DFT results

compound, symmetry, case, method, A(¹³C) principal value (smallest in magnitude) [MHz], middle principal component of the carbon-13 HFC tensor (ordered by magnitude) [MHz], A(¹³C) principal value (largest in magnitude) [MHz], core-polarization contribution to the ¹³C isotropic hyperfine coupling constant [MHz]
3C-SiC, "F-43m, no. 216", "carbon vacancy defect (Vac_C), 3C polytype, charge +1, spin 1/2, about Cs symmetry, nucleus: C with 4 Si at 1.86 to 1.89 Å, 1.86 Å from the atom with the most spin, mean of 4 alike", hybrid DFT (HSE06), 13.5, 13.7, 22.9, -2.77